1. Nb2Mo2SeS5 (Pm): PET-OMat-S (machine-learned potential) transverse elastic wave velocity in the polycrystal 3.014 km s⁻¹, θ_D from elastic constants 380.7 K
2. monoclinic HfZrSi2C4 (#8): PET-MAD-S 1.6 (machine-learned potential) transverse elastic wave velocity in the polycrystal 3.132 km s⁻¹, θ_D from elastic constants 449.6 K